We ran DFT (PBE) on SrSnZr2O6 [No. 123] and found that its formation energy is -2.8 eV/atom.